{"formula": "Mo(CH2CHCH2)Cp(CO)2 adsorbed on Mo(111)", "xc": "detailed balance with unit sticking on RPBE//rev-vdW-DF2", "remark": "the same calculation in rev-vdW-DF2 missed its lab check on binding energies; some starts fell apart, so it may be short-lived", "log10 of the desorption rate constant in s⁻¹ (200 °C)": 7.9, "log10 of the desorption rate constant in s⁻¹ (300 °C)": 10.1, "log10 of the desorption rate constant in s⁻¹ (400 °C)": 11.6}
{"formula": "NH3 on Ru(10-15)", "xc": "detailed balance with unit sticking on optB88-vdW//rev-vdW-DF2", "remark": "the same calculation in rev-vdW-DF2 missed its lab check on binding energies", "log10 of the desorption rate constant in s⁻¹ (200 °C)": 1.9, "log10 of the desorption rate constant in s⁻¹ (300 °C)": 4.1, "log10 of the desorption rate constant in s⁻¹ (400 °C)": 5.7}